Computed values

At the DFT-r2SCAN level, the (01-12) facet of rhombohedral Sc8CO3N3 [R-3m, no. 166] (Sc4CON-terminated, with Sc4O2N2 beneath) shows a work function of 2.54 eV.
At the DFT-r2SCAN level, the (021) facet of monoclinic Fe6Ge5 [C2/m, no. 12] (terminated by Ge (out of 3 Ge), with 2 Ge (out of 3 Ge) and 2 Fe beneath) shows a tensile surface stress averaged over directions of 1.8 N/m.
At the DFT-r2SCAN level, the (010) surface of YWB4 [Pbam] (ending in B over B and Y) shows a work function of 4.32 eV.
At the r2SCAN+rVV10 level, rhombohedral ZnC2S2O6F6 [R-3, no. 148] shows an exfoliation energy of 10.6 meV/Å², an exfoliation energy of 13 meV/atom, a layer ionisation energy of 7.94 eV and a layer electron affinity of 1.25 eV.